DFT results

Crystal & Symmetry & Method & Spectral position of the reflectivity minimum [nm] & Minimum reflectance of the dip [%] \\
\hline
AsP & R-3m, rhombohedral & r2SCAN+rVV10 & 670 & 45 \\
YCuAu4Zn2 & R-3m & r²SCAN & 510 & 62 \\
AlGa2RhSc4 & R-3m, rhombohedral & r²SCAN & 470 & 45 \\
LiMo6S8 & R-3 & r²SCAN & 570 & 38 \\
Y5SnTe5 & C2/m & r2SCAN+rVV10 & 630 & 28 \\
CaO4Pt3 & Pm-3n, cubic & r²SCAN & 470 & 28 \\
CuLa3Zn2 & Cmmm, orthorhombic & r²SCAN & 650 & 57 \\
Ir2ScTi & P4/mmm, tetragonal & r²SCAN & 420 & 46 \\
Mn2NiSi & F-43m, cubic & r²SCAN & 630 & 41 \\
RhZn3 & I4/mmm, tetragonal & r²SCAN & 580 & 40 \\
ZrRhPdSn & F-43m & r²SCAN & 740 & 39 \\
GaMgTe3 & P2_1/m, monoclinic & r2SCAN+rVV10 & 440 & 25 \\